Calculated properties

At the HISS level, YScIn2N4 [No. 99] (ε_biax = +2% in the (001) plane, all other strains zero) shows a computed smallest direct gap of 2.363 eV, an energy relative to the unstrained cell of 12.87 meV/atom and a mean in-plane stress, positive in tension of 7.732 GPa.

According to HSE, Sn5SSe2Te2 [No. 160] (constrained to the Pb5SSe2Te2 lattice) has a computed smallest direct gap of 0.511 eV.

According to MN12-SX, GeSiO4 [Cmmm] has a computed smallest direct gap of 5.212 eV.

According to CAM-B3LYP, In2Al3P2Sb3 [No. 160] (pressure: 2 GPa) has a computed smallest direct gap of 3.020 eV.

According to GLLB-SC, BeZn2Se3 [No. 44] has a computed smallest direct gap of 3.248 eV.

At the HSE level, HgCd3Se4 [No. 215] (constrained to the HgZn3Se4 lattice) shows a computed smallest direct gap of 1.376 eV.

According to DD-RSH-CAM, SbF3 [No. 40] has a computed smallest direct gap of 8.048 eV.

At the HSE level, Pb3Sn2S4Se [No. 160] (biaxial ε∥ = +0.8%, (0001) plane) shows a computed smallest direct gap of 0.379 eV.

At the LDA level, Zn3TeS2 [No. 24] (ε_biax = +3% in the (001) plane, all other strains zero) shows a computed smallest direct gap of 0.571 eV.

According to LDA, Pb2SnI6 [No. 166] has a computed smallest direct gap of 1.838 eV.

At the HSE level, BaCaO2 [No. 194] shows a computed smallest direct gap of 4.562 eV, a hole mass (harmonic mean over directions) of 0.838 m_e, a shear modulus (Hill average) of 48.37 GPa, a Young's modulus (Hill average) of 123.2 GPa, an elastic constant C11 of 153.7 GPa and an elastic constant C12 of 65.63 GPa.

According to GGA-PBEsol, NaZnSb [P63mc] (remark: doubtful: the gap is so narrow that the bands may be crossed or inverted) has a computed smallest direct gap of 0.148 eV.

According to DSH, Na2Al2SSe3 [C2] has a computed smallest direct gap of 4.808 eV.

At the HSE level, InBiS4 [No. 13] shows a computed smallest direct gap of 0.697 eV and a hole mass (harmonic mean over directions) of 0.235 m_e.

According to HSE, CaP2O6 [No. 12] has a computed smallest direct gap of 7.218 eV.

At the LDA level, CaInSiH [No. 156] shows a computed smallest direct gap of 1.114 eV.